Relaxed structures from a DFT study of a Ga vacancy near the interface of pseudomorphic Al0.5Ga0.5N on GaN(0001)

They can include metastable forms and reference structures, such as a clean host or a free molecule. Learned potentials proposed many of the starting structures, and made any amorphous part.

A periodic cell (Al80Ga239N320, charge +1), relaxed in HSE06:
639
Lattice="12.7344 11.0283 0 -12.7344 11.0283 0 0 0 25.6158" pbc="T T T"
N -0.001 1.839 0.728
N -4.778 4.593 0.68
N -1.59 4.596 0.725
N 1.588 4.595 0.682
N 4.776 4.598 0.732
N -6.369 7.349 0.682
N -3.182 7.353 0.726
N -0.003 7.352 0.681
N 3.185 7.354 0.726
N 6.364 7.352 0.681
N -11.143 10.109 0.734
N -7.962 10.1 0.69
N -4.773 10.109 0.733
N -1.594 10.108 0.681
N 1.593 10.111 0.725
N 4.773 10.109 0.68
N 7.96 10.111 0.725
N 11.139 10.109 0.682
N -9.56 12.869 0.688
N -6.361 12.87 0.726
N -3.185 12.866 0.682
N 0.002 12.867 0.726
N 3.181 12.866 0.68
N 6.368 12.868 0.725
N 9.547 12.865 0.681
N -4.777 15.624 0.682
N -1.591 15.625 0.725
N 1.589 15.622 0.681
N 4.777 15.625 0.724
N -3.182 18.383 0.726
N -0.003 18.379 0.682
N 3.184 18.379 0.728
Ga -3.19 3.673 1.337
Ga 3.176 3.682 1.346
Ga -4.779 6.427 1.339
Ga 1.585 6.434 1.339
Ga -6.366 9.181 1.347
Ga -0.004 9.188 1.337
Ga 3.188 9.195 1.35
Ga 6.361 9.19 1.336
Ga -7.964 11.944 1.339
Ga -1.594 11.944 1.339
Ga 4.77 11.945 1.335
Ga 11.133 11.944 1.339
Ga 1.598 11.951 1.35
Ga 7.962 11.951 1.35
Ga -3.187 14.703 1.339
Ga 3.178 14.701 1.336
Ga 6.371 14.706 1.349
Ga -4.781 17.463 1.339
Ga 1.583 17.455 1.339
Ga -0.011 20.213 1.342
Ga 0.002 3.681 1.353
Ga -1.587 6.436 1.35
Ga 4.78 6.442 1.354
Ga -9.553 9.187 1.36
Ga -3.174 9.191 1.354
Ga 9.553 9.194 1.351
Ga -11.147 11.948 1.36
Ga -4.764 11.949 1.357
Ga -6.361 14.714 1.357
Ga 0.004 14.707 1.351
Ga -1.589 17.464 1.351
Ga 4.78 17.461 1.353
N -3.186 3.675 3.295
N 0.001 3.677 3.305
N 3.181 3.676 3.3
N -4.778 6.432 3.296
N -1.591 6.434 3.304
N 1.589 6.432 3.296
N 4.776 6.435 3.306
N -9.551 9.191 3.308
N -6.369 9.189 3.3
N -3.182 9.191 3.306
N -0.003 9.19 3.295
N 3.185 9.192 3.303
N 6.364 9.19 3.295
N 9.551 9.192 3.304
N -11.142 11.948 3.308
N -7.962 11.946 3.294
N -4.774 11.949 3.306
N -1.595 11.946 3.296
N 1.593 11.949 3.303
N 4.773 11.947 3.295
N 7.96 11.949 3.303
N 11.14 11.946 3.297
N -6.366 14.706 3.306
N -3.187 14.703 3.296
N 0.001 14.706 3.304
N 3.181 14.704 3.295
N 6.368 14.706 3.303
N -4.778 17.461 3.296
N -1.591 17.462 3.304
N 1.589 17.46 3.297
N 4.776 17.463 3.305
N -0.003 20.217 3.298
Ga -0.004 1.839 3.937
Ga -4.776 4.595 3.937
Ga -1.594 4.595 3.934
Ga 1.59 4.597 3.94
Ga 4.774 4.597 3.937
Ga -6.367 7.35 3.94
Ga -3.185 7.351 3.935
Ga 0 7.354 3.937
Ga 3.181 7.353 3.935
Ga 6.368 7.354 3.938
Ga -11.146 10.108 3.938
Ga -7.959 10.11 3.94
Ga -4.776 10.108 3.937
Ga -1.59 10.11 3.938
Ga 1.59 10.109 3.933
Ga 4.775 10.111 3.936
Ga 7.957 10.11 3.933
Ga 11.141 10.11 3.938
Ga -9.551 12.867 3.94
Ga -6.369 12.866 3.937
Ga -3.182 12.868 3.939
Ga -0.001 12.866 3.933
Ga 3.184 12.867 3.936
Ga 6.365 12.866 3.933
Ga 9.55 12.867 3.937
Ga -4.774 15.625 3.939
Ga -1.593 15.623 3.934
Ga 1.592 15.623 3.937
Ga 4.774 15.622 3.934
Ga -3.185 18.381 3.934
Ga -0.001 18.38 3.939
Ga 3.181 18.377 3.937
N -0.001 1.838 5.893
N -4.776 4.595 5.893
N -1.593 4.595 5.891
N 1.591 4.595 5.894
N 4.774 4.595 5.893
N -6.368 7.352 5.895
N -3.185 7.352 5.892
N -0.001 7.353 5.893
N 3.182 7.352 5.892
N 6.366 7.353 5.894
N -11.144 10.109 5.894
N -7.96 10.11 5.894
N -4.777 10.109 5.893
N -1.593 10.11 5.894
N 1.59 10.109 5.891
N 4.774 10.11 5.892
N 7.957 10.109 5.891
N 11.142 10.11 5.894
N -9.551 12.866 5.894
N -6.369 12.866 5.892
N -3.185 12.867 5.894
N -0.002 12.866 5.891
N 3.183 12.867 5.892
N 6.366 12.866 5.89
N 9.55 12.867 5.893
N -4.776 15.624 5.894
N -1.593 15.623 5.891
N 1.591 15.624 5.893
N 4.774 15.623 5.891
N -3.185 18.38 5.891
N -0.001 18.381 5.894
N 3.182 18.38 5.893
Ga -3.185 3.676 6.527
Ga -0.002 3.676 6.528
Ga 3.183 3.677 6.528
Ga -4.776 6.433 6.527
Ga -1.593 6.433 6.527
Ga 1.591 6.434 6.527
Ga 4.774 6.434 6.527
Ga -9.552 9.19 6.528
Ga -6.368 9.19 6.528
Ga -3.184 9.19 6.527
Ga 0 9.191 6.527
Ga 3.182 9.191 6.526
Ga 6.366 9.191 6.526
Ga 9.549 9.19 6.526
Ga -11.144 11.947 6.528
Ga -7.96 11.948 6.529
Ga -4.777 11.947 6.528
Ga -1.592 11.948 6.527
Ga 1.591 11.947 6.526
Ga 4.775 11.948 6.526
Ga 7.957 11.947 6.526
Ga 11.141 11.948 6.527
Ga -6.368 14.705 6.528
Ga -3.184 14.705 6.527
Ga -0.001 14.704 6.526
Ga 3.183 14.704 6.526
Ga 6.366 14.704 6.526
Ga -4.776 17.462 6.527
Ga -1.594 17.461 6.527
Ga 1.591 17.461 6.527
Ga 4.774 17.46 6.528
Ga -0.002 20.218 6.528
N -3.185 3.676 8.483
N -0.002 3.676 8.486
N 3.183 3.676 8.485
N -4.777 6.433 8.484
N -1.593 6.433 8.485
N 1.591 6.433 8.483
N 4.774 6.433 8.486
N -9.552 9.19 8.487
N -6.369 9.191 8.485
N -3.185 9.19 8.486
N -0.001 9.191 8.483
N 3.182 9.19 8.485
N 6.366 9.191 8.483
N 9.549 9.19 8.485
N -11.144 11.947 8.487
N -7.96 11.947 8.485
N -4.777 11.947 8.487
N -1.593 11.948 8.483
N 1.59 11.947 8.485
N 4.774 11.948 8.482
N 7.957 11.947 8.485
N 11.141 11.948 8.484
N -6.369 14.704 8.487
N -3.185 14.705 8.484
N -0.002 14.704 8.485
N 3.182 14.704 8.483
N 6.366 14.704 8.485
N -4.777 17.462 8.483
N -1.594 17.461 8.485
N 1.591 17.461 8.484
N 4.774 17.461 8.486
N -0.001 20.219 8.484
Ga -0.003 1.838 9.119
Ga -4.776 4.595 9.116
Ga -1.595 4.595 9.118
Ga 1.591 4.596 9.116
Ga 4.773 4.595 9.12
Ga -6.367 7.352 9.117
Ga -3.186 7.351 9.118
Ga 0 7.353 9.116
Ga 3.181 7.352 9.118
Ga 6.367 7.354 9.116
Ga -11.145 10.108 9.12
Ga -7.959 10.11 9.118
Ga -4.778 10.108 9.12
Ga -1.592 10.11 9.116
Ga 1.59 10.109 9.118
Ga 4.775 10.11 9.115
Ga 7.956 10.109 9.118
Ga 11.142 10.11 9.116
Ga -9.551 12.867 9.118
Ga -6.37 12.866 9.12
Ga -3.183 12.867 9.116
Ga -0.002 12.866 9.118
Ga 3.183 12.867 9.115
Ga 6.364 12.866 9.118
Ga 9.55 12.867 9.116
Ga -4.775 15.624 9.116
Ga -1.594 15.623 9.118
Ga 1.592 15.623 9.116
Ga 4.773 15.622 9.118
Ga -3.186 18.38 9.118
Ga -0.001 18.381 9.116
Ga 3.181 18.379 9.119
N -0.004 1.837 11.079
N -4.775 4.596 11.073
N -1.596 4.594 11.078
N 1.593 4.597 11.074
N 4.771 4.594 11.08
N -6.366 7.353 11.074
N -3.187 7.351 11.079
N 0 7.354 11.073
N 3.179 7.352 11.078
N 6.368 7.354 11.072
N -11.147 10.108 11.081
N -7.958 10.111 11.076
N -4.779 10.108 11.081
N -1.591 10.111 11.073
N 1.588 10.108 11.078
N 4.776 10.111 11.072
N 7.955 10.108 11.078
N 11.143 10.111 11.073
N -9.55 12.867 11.076
N -6.371 12.865 11.081
N -3.183 12.867 11.074
N -0.004 12.865 11.078
N 3.184 12.868 11.072
N 6.363 12.865 11.078
N 9.551 12.868 11.073
N -4.775 15.625 11.074
N -1.596 15.622 11.078
N 1.592 15.624 11.073
N 4.771 15.621 11.078
N -3.188 18.379 11.078
N 0 18.381 11.073
N 3.179 18.379 11.08
Ga -3.188 3.675 11.714
Ga -0.001 3.678 11.703
Ga 3.179 3.675 11.715
Ga -4.779 6.431 11.714
Ga -1.591 6.434 11.704
Ga 1.588 6.433 11.714
Ga 4.776 6.436 11.702
Ga -9.55 9.191 11.704
Ga -6.371 9.188 11.715
Ga -3.182 9.191 11.703
Ga -0.003 9.189 11.714
Ga 3.184 9.192 11.703
Ga 6.363 9.19 11.714
Ga 9.55 9.191 11.703
Ga -11.143 11.949 11.704
Ga -7.963 11.946 11.716
Ga -4.774 11.949 11.704
Ga -1.595 11.946 11.714
Ga 1.593 11.948 11.703
Ga 4.772 11.946 11.714
Ga 7.959 11.949 11.703
Ga 11.138 11.946 11.714
Ga -6.366 14.706 11.704
Ga -3.187 14.703 11.714
Ga 0.001 14.705 11.704
Ga 3.18 14.703 11.714
Ga 6.367 14.705 11.704
Ga -4.779 17.461 11.714
Ga -1.592 17.462 11.703
Ga 1.587 17.459 11.714
Ga 4.776 17.461 11.703
Ga -0.005 20.216 11.713
N -3.215 3.659 13.683
N 0.028 3.695 13.658
N 3.152 3.659 13.685
N -4.806 6.415 13.683
N 1.56 6.417 13.682
N -1.562 6.451 13.659
N 4.805 6.453 13.658
N -9.521 9.207 13.662
N -6.399 9.172 13.685
N -3.153 9.207 13.658
N -0.031 9.173 13.682
N 3.213 9.209 13.659
N 6.336 9.174 13.682
N 9.579 9.208 13.659
N -7.99 11.93 13.688
N -1.622 11.93 13.682
N 4.744 11.931 13.682
N 11.11 11.93 13.682
N -11.113 11.966 13.661
N -4.746 11.966 13.661
N 1.622 11.965 13.659
N 7.988 11.966 13.659
N -6.337 14.722 13.661
N -3.214 14.688 13.682
N 0.029 14.722 13.659
N 3.152 14.687 13.683
N 6.397 14.722 13.659
N -4.807 17.445 13.682
N 1.559 17.443 13.682
N -1.563 17.479 13.659
N 4.805 17.478 13.658
N -0.033 20.2 13.681
Ga -0.002 1.841 14.272
Al -4.778 4.594 14.262
Ga -1.592 4.597 14.275
Al 1.587 4.597 14.259
Ga 4.777 4.601 14.27
Al -6.369 7.349 14.259
Ga -3.182 7.353 14.274
Al -0.002 7.353 14.261
Ga 3.185 7.356 14.274
Al 6.365 7.354 14.261
Ga -11.145 10.109 14.269
Al -7.961 10.108 14.261
Ga -4.771 10.11 14.27
Al -1.593 10.109 14.261
Ga 1.593 10.112 14.275
Al 4.773 10.11 14.262
Ga 7.959 10.112 14.275
Al 11.139 10.109 14.261
Al -9.554 12.866 14.261
Ga -6.365 12.869 14.273
Al -3.183 12.867 14.26
Ga 0.002 12.868 14.274
Al 3.182 12.866 14.262
Ga 6.368 12.868 14.275
Al 9.547 12.866 14.261
Al -4.775 15.625 14.26
Ga -1.59 15.625 14.275
Al 1.589 15.622 14.262
Ga 4.777 15.624 14.275
Ga -3.182 18.383 14.274
Al -0.003 18.379 14.261
Ga 3.184 18.378 14.272
N 0.024 1.856 16.232
N -4.809 4.576 16.16
N -1.564 4.612 16.235
N 1.556 4.579 16.157
N 4.804 4.617 16.23
N -6.4 7.33 16.158
N -0.034 7.335 16.159
N 6.334 7.336 16.159
N -3.155 7.368 16.235
N 3.211 7.371 16.234
N -11.119 10.124 16.229
N -7.992 10.091 16.166
N -4.744 10.124 16.23
N -1.624 10.091 16.159
N 1.62 10.127 16.234
N 4.742 10.092 16.159
N 7.986 10.127 16.234
N 11.108 10.091 16.159
N -9.584 12.848 16.166
N -3.214 12.849 16.158
N 3.151 12.848 16.159
N 9.516 12.848 16.159
N -6.339 12.884 16.241
N 0.029 12.883 16.234
N 6.394 12.884 16.235
N -4.806 15.607 16.158
N -1.564 15.64 16.235
N 1.558 15.604 16.159
N 4.803 15.64 16.235
N -3.156 18.398 16.234
N -0.034 18.361 16.159
N 3.211 18.394 16.232
Ga -3.194 3.671 16.8
Al 0.003 3.68 16.795
Ga 3.173 3.683 16.786
Ga -4.783 6.426 16.799
Al -1.587 6.436 16.796
Ga 1.581 6.432 16.799
Al 4.78 6.442 16.794
Al -9.555 9.188 16.784
Ga -6.368 9.179 16.787
Al -3.175 9.192 16.794
Ga -0.008 9.186 16.8
Al 3.188 9.196 16.796
Ga 6.357 9.188 16.8
Al 9.553 9.194 16.796
Al -11.148 11.946 16.783
Ga -7.967 11.943 16.789
Al -4.763 11.948 16.787
Ga -1.598 11.942 16.799
Ga 4.765 11.943 16.801
Ga 11.129 11.942 16.798
Al 1.597 11.951 16.796
Al 7.962 11.951 16.796
Al -6.362 14.716 16.786
Ga -3.192 14.7 16.799
Al 0.004 14.707 16.796
Ga 3.174 14.699 16.8
Al 6.371 14.707 16.797
Ga -4.785 17.46 16.798
Al -1.589 17.464 16.796
Ga 1.58 17.454 16.799
Al 4.779 17.463 16.796
Ga -0.014 20.211 16.798
N 0.035 3.695 18.694
N 3.154 3.667 18.747
N -1.557 6.452 18.693
N 4.809 6.457 18.692
N -9.527 9.207 18.679
N -6.392 9.171 18.749
N -3.147 9.209 18.693
N 3.217 9.212 18.692
N 9.582 9.211 18.692
N -11.117 11.96 18.678
N -4.736 11.962 18.683
N 1.627 11.968 18.692
N 7.991 11.968 18.692
N -6.335 14.733 18.683
N 0.032 14.724 18.692
N 6.4 14.725 18.693
N -1.56 17.481 18.692
N 4.808 17.484 18.694
N -3.215 3.658 18.762
N -4.806 6.415 18.762
N 1.56 6.417 18.761
N -0.031 9.173 18.761
N 6.334 9.175 18.761
N -7.99 11.931 18.787
N -1.621 11.928 18.76
N 4.743 11.931 18.761
N 11.108 11.929 18.761
N -3.217 14.686 18.762
N 3.151 14.687 18.762
N -4.808 17.447 18.76
N 1.557 17.442 18.761
N -0.035 20.199 18.762
Ga 0.001 1.842 19.323
Al -4.782 4.591 19.328
Ga -1.585 4.6 19.329
Al 1.585 4.596 19.324
Ga 4.783 4.607 19.32
Al -6.371 7.346 19.324
Ga -3.174 7.354 19.328
Al -0.006 7.351 19.327
Ga 3.19 7.362 19.328
Al 6.362 7.354 19.327
Ga -11.141 10.111 19.322
Al -7.966 10.097 19.271
Ga -4.762 10.112 19.32
Al -1.594 10.106 19.327
Ga 1.601 10.116 19.329
Al 4.769 10.109 19.329
Ga 7.965 10.117 19.329
Al 11.132 10.106 19.327
Al -9.567 12.87 19.268
Ga -6.354 12.875 19.284
Al -3.183 12.864 19.323
Ga 0.011 12.871 19.328
Al 3.178 12.864 19.329
Ga 6.373 12.872 19.33
Al 9.541 12.864 19.327
Al -4.779 15.627 19.323
Ga -1.583 15.628 19.329
Al 1.585 15.618 19.327
Ga 4.783 15.627 19.33
Ga -3.176 18.388 19.327
Al -0.009 18.375 19.327
Ga 3.187 18.381 19.324
N -9.807 12.97 21.149
N -4.81 4.572 21.222
N 1.553 4.585 21.222
N -6.397 7.324 21.223
N -0.037 7.334 21.222
N 6.333 7.338 21.223
N -7.999 9.839 21.153
N -1.623 10.089 21.223
N 4.739 10.092 21.223
N 11.103 10.09 21.222
N -3.195 12.848 21.221
N 3.15 12.847 21.223
N 9.509 12.848 21.221
N -6.097 13.024 21.216
N -4.797 15.625 21.221
N 1.555 15.598 21.222
N -0.039 18.357 21.223
N 0.011 1.855 21.291
N -1.562 4.612 21.292
N 4.806 4.627 21.291
N -3.151 7.366 21.292
N 3.212 7.375 21.292
N -11.124 10.121 21.294
N -4.735 10.121 21.292
N 1.622 10.129 21.292
N 7.987 10.13 21.292
N 0.037 12.884 21.291
N 6.395 12.885 21.292
N -1.56 15.641 21.293
N 4.805 15.641 21.293
N -3.15 18.405 21.291
N 3.202 18.382 21.292
Ga -3.194 3.669 21.861
Al 0.001 3.68 21.863
Ga 3.179 3.727 21.884
Ga -4.776 6.416 21.862
Al -1.584 6.434 21.863
Ga 1.578 6.442 21.862
Al 4.779 6.457 21.864
Al -9.608 9.154 21.89
Ga -6.326 9.161 21.886
Al -3.162 9.183 21.864
Ga -0.005 9.186 21.862
Al 3.189 9.2 21.863
Ga 6.355 9.192 21.862
Al 9.551 9.197 21.863
Al -11.203 11.917 21.889
Al -4.699 11.919 21.885
Ga -1.579 11.938 21.863
Ga 4.765 11.944 21.861
Ga 11.112 11.939 21.862
Al 1.602 11.951 21.863
Al 7.958 11.952 21.863
Ga -3.187 14.703 21.862
Al 0.005 14.705 21.863
Ga 3.174 14.697 21.861
Al 6.371 14.706 21.863
Al -6.354 14.787 21.884
Ga 1.568 17.44 21.862
Ga -4.779 17.479 21.863
Al -1.59 17.463 21.863
Al 4.779 17.46 21.863
Ga -0.031 20.202 21.864
N -3.217 3.656 23.82
N 0.036 3.696 23.758
N 3.148 3.667 23.826
N -4.806 6.411 23.82
N 1.557 6.418 23.82
N -1.555 6.454 23.758
N 4.81 6.456 23.759
N -9.526 9.204 23.767
N -6.392 9.163 23.827
N -3.147 9.21 23.759
N -0.033 9.172 23.82
N 3.219 9.213 23.758
N 6.332 9.173 23.82
N 9.584 9.212 23.758
N -1.622 11.927 23.821
N 4.741 11.929 23.82
N 11.104 11.927 23.821
N -11.117 11.962 23.766
N -4.729 11.961 23.764
N 1.628 11.968 23.758
N 7.992 11.968 23.758
N -6.333 14.738 23.764
N -3.219 14.685 23.821
N 0.034 14.724 23.758
N 3.149 14.685 23.82
N 6.402 14.725 23.758
N -4.809 17.447 23.821
N 1.553 17.439 23.821
N -1.559 17.482 23.758
N 4.81 17.482 23.759
N -0.037 20.198 23.822
N -7.989 11.928 24.041
Ga -0.012 1.846 24.397
Al -4.779 4.589 24.399
Ga -1.59 4.6 24.39
Al 1.578 4.605 24.403
Ga 4.779 4.611 24.406
Al -6.367 7.335 24.404
Ga -3.176 7.352 24.392
Al -0.005 7.353 24.399
Ga 3.188 7.362 24.392
Al 6.364 7.356 24.4
Al -7.963 10.046 24.416
Ga -11.147 10.107 24.408
Ga -4.761 10.106 24.407
Al -1.592 10.107 24.4
Ga 1.598 10.114 24.39
Al 4.771 10.11 24.398
Ga 7.962 10.115 24.39
Al 11.134 10.107 24.401
Al -9.606 12.894 24.415
Ga -6.316 12.896 24.393
Al -3.172 12.868 24.404
Ga 0.01 12.869 24.392
Al 3.181 12.864 24.398
Ga 6.371 12.87 24.389
Al 9.542 12.865 24.399
Al -4.769 15.633 24.404
Ga -1.584 15.628 24.391
Al 1.587 15.617 24.399
Ga 4.78 15.622 24.39
Ga -3.177 18.388 24.392
Al -0.007 18.376 24.401
Ga 3.184 18.365 24.397
